Tm(101̄0) (P6₃/mmc) on a BaMoO₄(101) (I4₁/a) substrate by r2SCAN+rVV10 (remark: this method failed a lab check: work of separation) → work of separation 4.44 J/m^2
Cd(0001)/Y₂SiO₅(001) (X2 oxyorthosilicate structure) interface by r2SCAN+rVV10 with HSE06 band edges → ΦBn 2.90 eV